Simulation summary

At the PBEsol level, the point defect Mo_Ag in chalcopyrite silver thioaluminate (1 in 8) shows a net spin moment of the cell of 5 μB and a largest spin moment on one atom of 2.921 μB.
According to r²SCAN, Pt4Ag2Se5S (Cm) (remark: doubtful: the gap is so narrow that the bands may be inverted) has an electron effective mass of 0.17 electron masses.